DFT results

According to DFT-r2SCAN, a substitutional zinc impurity at the gallium site (ZnGa) in ZB gallium arsenide (charge -1) has a distance from Zn to As (the 4 nearest As) of 2.44 Å and a stretching force constant between Zn and As (the 4 nearest As) of 4.8 eV/Å².
At the DFT-r2SCAN level, interstitial Zn in zinc-blende AlAs [F-43m] (charge +2) shows a distance from Zn to As (the 4 nearest As) of 2.49 Å, a stretching force constant between Zn and As (the 4 nearest As) of 3.5 eV/Å², a distance from Zn to Al (the 6 nearest Al) of 2.95 Å and a stretching force constant between Zn and Al (the 6 nearest Al) of 1.4 eV/Å².